Calculated properties

crystal	symmetry	system	theory	remark	result
luzonite Ga₀.₇₅Al₀.₂₅As	P4̄3m	molybdenum interstitial defect (Moᵢ), an ordered alloy, in the growth that favours it most, with chemical potentials relative to the elements of -0.13 eV for Mo	r²SCAN with HSE06 band edges	a lower state may be missing; an unsure finite-size correction; not checked against measurements	formation energy with Fermi level at valence band top (charge +3) 2.54 eV
ordered Mg₀.₅Zn₀.₅Se	P4̄m2	substitutional arsenic impurity at the magnesium site (As_Mg), an ordered alloy, in the growth that favours it most, with chemical potentials relative to the elements of 0 eV for As and -2.72 eV for Mg	r²SCAN+rVV10 with HSE06 band edges	an unsure finite-size correction; not checked against measurements	formation energy with Fermi level at valence band top (charge +3) -0.39 eV
ScAl7N8	Cm	interstitial Mn, an ordered alloy, with the pure elements as reservoirs	HSE06	a lower state may be missing; a hybrid suits this metal reservoir poorly; not checked against measurements	formation energy with Fermi level at valence band top (charge -1) 10.49 eV
B-niobium pentoxide	C2/c	tungsten interstitial defect (Wᵢ), with the pure elements as reservoirs	HSE06	a lower state may be missing; the guest may have taken a host atom's site; a hybrid suits this metal reservoir poorly; not checked against measurements	formation energy with Fermi level at valence band top (charge +5) -14.67 eV; formation energy with Fermi level at valence band top (charge +4) -11.84 eV
rhombohedral barium titanate	-	substitutional yttrium impurity at the barium site (Y_Ba), with the pure elements as reservoirs	HSE06	not converged with the cell's size; a hybrid suits this metal reservoir poorly; not checked against measurements	formation energy with Fermi level at valence band top (charge 0) -0.20 eV
Mg3CdTe4	P-43m	Mn on Mg's site, an ordered alloy, in the growth that favours it most, with chemical potentials relative to the elements of -1.17 eV for Mn and -1.96 eV for Mg	r²SCAN+rVV10 with HSE06 band edges	not converged with the cell's size; not checked against measurements	formation energy with Fermi level at valence band top (charge +1) 0.03 eV
InAlP2	P-4m2	Rh on Al's site, with the pure elements as reservoirs	HSE06	a lower state may be missing; a hybrid suits this metal reservoir poorly; not checked against measurements	formation energy with Fermi level at valence band top (charge +1) 1.52 eV; formation energy with Fermi level at valence band top (charge 0) 1.96 eV
ordered AlSb₀.₅As₀.₅	P4̄m2	substitutional tin impurity at the antimony site (Sn_Sb), an ordered alloy, in the growth that favours it most, with chemical potentials relative to the elements of 0 eV for Sn and -0.48 eV for Sb	r²SCAN+rVV10 with HSE06 band edges	the defect may not keep this charge in a larger cell; not checked against measurements	formation energy with Fermi level at valence band top (charge +3) 1.72 eV; formation energy with Fermi level at valence band top (charge +2) 1.16 eV